When B substituting for Si at the (011) twin boundary in C54 TiSi2 (one solute atom per 1.13 nm², with a the shortest axis and c the longest) is calculated with RPBE (remark: not checked against measurements), the E_seg,min (from a substitutional site in bulk TiSi2, negative if bound) is -0.55 eV.
We ran PBEsol on S substituting for Si at the metastable form of the coincidence interface of C54 TiSi2(001) with N-terminated TiN(111) (one solute atom per 1.38 nm², matched at 7:19 surface cells, rotated by 4.2°, TiN strained by -3.1% and -3.6%, with a the shortest axis and c the longest) (remark: not checked against measurements; an idealized interface, with no sites tried inside the TiN; the clean interface may be only metastable) and found that its E_seg,min (from a substitutional site in bulk TiSi2, negative if bound) is -0.82 eV.
We ran r2SCAN on C substituting for Si at the coincidence interface of C54 TiSi2(001) with Si-terminated 3C-SiC(111) (substituting on the most open Si site, one solute atom per 0.59 nm², matched at 3:7 surface cells, rotated by 10.7°, SiC strained by 1.6% and 1%, with a the shortest axis and c the longest) (remark: not checked against measurements; an idealized interface, with no sites tried inside the SiC; the solute relaxes over 1 Å off that site) and found that its energy change on moving the solute from a substitutional site in bulk TiSi2 to the segregation site is -2.53 eV.